First-principles data

Crystal  Space group  Functional  Electronic DOS at the Fermi energy [per eV per atom]
Sr2Y4Sb3N2  I4/mmm  r²SCAN+rVV10  0.25
Cu3As  Pmmn  r2SCAN  0.19
Ba<sub>2</sub>Sr<sub>4</sub>Ca<sub>5</sub>  C2/m  r2SCAN  0.89
CaLaNi<sub>17</sub>  R3m  r2SCAN  0.96
SrAu<sub>2</sub>Bi<sub>4</sub>  Cmmm  r²SCAN+rVV10  0.37
HoAuGe  P6<sub>3</sub>mc  r2SCAN  0.11
YRuPdSi<sub>2</sub>  I-4m2  r2SCAN  0.47
TaSe<sub>4</sub>At  P-1  r²SCAN+rVV10  0.24